First-principles data

Task: estimate the RPBE ΔSCF on r2SCAN+rVV10 geometries result for a surface Ni atom (bonded to 6 Al and 4 Ni, and to C of the adsorbate; level with the adsorbate-free surface's top heavy atom; one of 2 alike) beside intact adsorbed Cr(CO)6 on bare NiAl(110) (coverage 1.08 per nm²) (remark: its lab check passed, but had no case like this; at best metastable, as a reacted form is lower).
Answer: core-level Ni 2p3/2 binding energy (from the Fermi level, calibrated to one measured line) 853.51 eV and core-level Ni 2p3/2 binding-energy shift (relative to the substrate's own line) 0.64 eV

Q: What does PBEsol ΔSCF on r2SCAN+rVV10 geometries give for a surface Ni atom (bonded to 4 Si, and to Cl of the adsorbate; 0.1 Å above the adsorbate-free surface's top heavy atom) beside reacted Si2Cl6 (split into Cl4Si2 (on Ni and Si) and 2 × Cl (on Si)) on bare NiSi(010), in the setting Pnma, whose b is the shortest axis (coverage 0.89 per nm²) (remark: its lab check passed, but had no case like this; the thin slab distorts; the surface is metastable, as it has a lower form; its calibration, in a metal, may not carry over; other products may be lower)?
A: The core-level Ni 2p3/2 binding energy (from the Fermi level, calibrated to one measured line) is 852.80 eV.